{"formula": "Pb2InTe2Br", "sg": "Cmcm", "xc": "r²SCAN+rVV10", "calculated band gap Eg of an isolated single layer [eV]": 1.00}